Calculated properties

When the reaction C3H8(g) → CH(CH3)2* + H* (dissociative adsorption; CH(CH3)2 goes to the In atom and H to the N atom) at two top atoms that face each other across a trough (bare In and bare N) on clean (10-10) surface of InN (periodic surface cell, 1.61 nm²) is calculated with transition-state theory on rev-vdW-DF2//r2SCAN+rVV10 (remark: r2SCAN+rVV10 missed its lab check on barriers), the log₁₀ of the rate of crossing the barrier from the gas, per free site, in s⁻¹, at p = 1 Torr and T = 400 °C is -1.2, the log₁₀ of the rate of crossing the barrier from the gas, per free site, in s⁻¹, at p = 1 Torr and T = 550 °C is -0.7, the log₁₀ of the rate of crossing the barrier from the gas, per free site, in s⁻¹, at p = 1 Torr and T = 700 °C is -0.2, the log₁₀ of the first-order rate constant for reaction from the adsorbed state, in s⁻¹, at 400 °C is 7.2, the log₁₀ of the first-order rate constant for reaction from the adsorbed state, in s⁻¹, at 550 °C is 8.1 and the log₁₀ of the first-order rate constant for reaction from the adsorbed state, in s⁻¹, at 700 °C is 8.7.
We ran transition-state theory on HSE06-D3(BJ)//r2SCAN+rVV10 on the ligand transfer F* + NbCl5 → Cl* + NbFCl4, which hands Cl to a top Si atom (originally bonded to 3 O and 1 F) on amorphous SiO2 with 4.1 F per nm² (1.45 nm² cell) (remark: r2SCAN+rVV10 missed its lab check on barriers; one patch of a glass that a learned potential made; the surface is metastable, as it has a lower form) and found that its log10 of the rate per vacant site in s⁻¹ for barrier crossing from the gas phase, 1 Torr and 150 °C is -7.8, its log10 of the rate per vacant site in s⁻¹ for barrier crossing from the gas phase, 1 Torr and 250 °C is -6.3, its log10 of the rate per vacant site in s⁻¹ for barrier crossing from the gas phase, 1 Torr and 350 °C is -5.3, its log10 of the first-order rate constant in s⁻¹ for reaction of the adsorbed reactant at 150 °C is -4.1, its log10 of the first-order rate constant in s⁻¹ for reaction of the adsorbed reactant at 250 °C is -1.0 and its log10 of the first-order rate constant in s⁻¹ for reaction of the adsorbed reactant at 350 °C is 1.0.